Simulation summary

With r²SCAN+rVV10, we obtain for the reaction N-H* + SiH3Cl → N-SiH3* + HCl (first ligand exchange) on NH₂/NH-terminated β-Si₃N₄(0001) (6.0 and 6.0 nm⁻², respectively) (A_cell = 1.50 nm²) a length of the new Si-N bond in the product of 1.71 Å.